Simulation summary

Crystal & Space group & Theory & Volume [Å³ per atom] \\
\hline
ZrNiZn4 & Pmma & r²SCAN & 14.8 \\
indium sulfide iodide (InSI) & Pmmn & r²SCAN+rVV10 & 30.8 \\